Simulation summary

Zn5CdSTe5 in No. 8 / hybrid DFT (HSE06) / highest Gamma-point phonon wavenumber of the calculated cell: 286.1 cm-1
AuScO3 in No. 65 / DFT (r2SCAN) / lattice parameter along the a axis: 8.070 angstrom / lattice parameter b: 10.09 angstrom / unit-cell parameter c: 3.159 angstrom / D_calc: 7.489 g/cc / average nearest-neighbor distance ⟨dNN⟩: 2.008 angstrom / average distance d_avg from Sc to the 4 nearest atoms: 2.039 angstrom
Cd3ZnC4N8 in No. 166 / DFT (r2SCAN) / computed electronic band gap: 2.6 eV
Ta2NbIn in P4/mmm / MACE-MPA-0 (machine-learned potential) / elastic constant C44: 79.25 GPa / Poisson's ratio νH in the Hill approximation: 0.339 / polycrystalline longitudinal sound velocity: 4.383 km s⁻¹ / transverse elastic wave velocity in the polycrystal: 2.165 km s⁻¹ / Debye temperature from elastic wave velocities: 271.5 K
Zn2RbBO3Br2 in No. 155 / r²SCAN+D4 / cell volume per atom: 23 Å³/atom
CoGdGe3 in No. 42 / PBEsol+U / computed electronic band gap: 0.0 eV
Pb4Rb3CsI12 in No. 6 / DFT (PBEsol) / polycrystalline longitudinal sound velocity: 2.025 km s⁻¹ / transverse elastic wave velocity in the polycrystal: 1.082 km s⁻¹ / Debye temperature from elastic wave velocities: 103.2 K
NbMoY2Si2 in No. 115 / DFT (r2SCAN) / cell volume per atom: 20 Å³/atom
Ga2Cd2CaN4 in No. 8, with the lattice vectors of CaMg2Ga2N4 / DFT (PBEsol) (remark: without LO-TO splitting) / highest phonon wavenumber at q = 0 (without LO–TO splitting): 773 cm-1
NbTaTi2Ge2 in No. 115 / DFT (r2SCAN) / (ρλ)_c: 20.85 10⁻¹⁶ Ω m²
SnNb2Sc2Ge in No. 74 / DFT (PBEsol) / cell volume per atom: 20 Å³/atom
Pt2YMgSi2 in No. 164 / DFT (r2SCAN) / (ρλ)_c: 23.39 10⁻¹⁶ Ω m²
SnMg2SiN4 in No. 121, at 15 GPa / DFT (r2SCAN) / cell volume per atom: 11 Å³/atom
AuCu4Pd in F-43m / PET-OMat-S (machine-learned potential) / bulk modulus B0: 141 GPa
BaCuGaSn2 in I4mm / DFT (r2SCAN) / phonon-induced electrical resistivity parallel to the basal plane at 300 K: 13.73 μΩ·cm / phonon-induced electrical resistivity in the c direction at 300 K: 35.40 μΩ·cm / electron-phonon coupling constant λ: 0.393 / electron MFP at 300 K: 10.11 nm
ZnSb2S in No. 160 / optB88-vdW / effective mass of electrons: 0.07 m0